{"compound": "monolayer CuInP2Se6 in the CuInP2S6 structure", "system": "under -2% biaxial strain, homogeneous polarization switching with fixed lattice constants", "method": "HSE06 on r2SCAN+rVV10 geometries", "remark": "not checked against measurements; rough at this method's coarser settings; not at this method's own saddle", "polarization switching barrier [meV per 10-atom cell]": 76.36}